DFT results

compound, symmetry, case, theory, remark, E_vac − E_CBM [eV]
LaTe4Tl5 (1 1 0), C2/m, 8.9 Å film, HSE12, -, 3.01
scheelite-type CaMoO4, I41/a, "(001) surface, 5.7 Å film", r2SCAN+rVV10, -, 3.64
Cd3S4Se2Zn3 (1 0 0), C2, 18.1 Å film, LDA, -, 4.59
SrRuFeO6, P312, "(11-20) surface, 5.0 Å film", HSE06, -, 4.95
Cu2SSe2Sn (1 1 0), Cmc21, 11.8 Å film, r2SCAN, -, 4.79
AgZnInTe3, Cm, "(010) surface, 6.7 Å film", r2SCAN, -, 4.04
Mg2HgZn2Te5, Imm2, "(100) surface, 6.7 Å film", HSE06, -, 3.29
Hg3Zn2Te5, Imm2, "(100) surface, 6.7 Å film", r2SCAN+D4, -, 3.86
In2Ga4As3Sb3, P31m, "(10-10) surface, 6.4 Å film", PBEsol, -, 4.45
CuK2O2, -, "(110)-oriented film, about 11 Å thick (on the ordered crystal's own axes)", HSE06, doubtful, 3.02
Ba2O8Zr3 (1 1 0), C2/m, 17.2 Å film, SG4, -, 1.15
MgTe, R-3m, "sheet, 1 layer", HSEsol, -, 2.87
BiCaCu (0 1 0), Pnma, 6.9 Å film, HISS, -, 3.59
AlB2N2P, I-4m2, "(100) surface, 8.9 Å film", HSE06, -, 3.50
ordered Hf0.25Zr0.75S2, R-3m, "two-dimensional crystal, 2 layers", TASK, -, 5.01
HgS3Zn2 (0 1 0), Fdd2, 17.6 Å film, PBEsol, -, 4.55
ordered Ga0.8Al0.2Sb (1 0 0), I-4, 9.7 Å film, HISS, -, 4.17
Cl2NbSe2, P-1, "two-dimensional crystal, 2 layers", LDA, -, 4.35
In2TeSe, Cm, "sheet, 4 layers", PBEsol+D3(BJ), doubtful, 4.35
Mg2AgInS4, Cm, "(010) surface, 8.1 Å film", HSE06, -, 3.79
MgHf2O5, Cmcm, "(001) surface, 15.5 Å film", r2SCAN, -, 1.42
AcCFN2 (0 1 0), P21/m, 10.3 Å film, mBEEF, -, 1.17
MoO4Zn (0 0 1), P2/c, 4.9 Å film, PBEsol, -, 4.60
O6SnSrTe (11-20), P312, 10.7 Å film, SCAN+rVV10, -, 4.85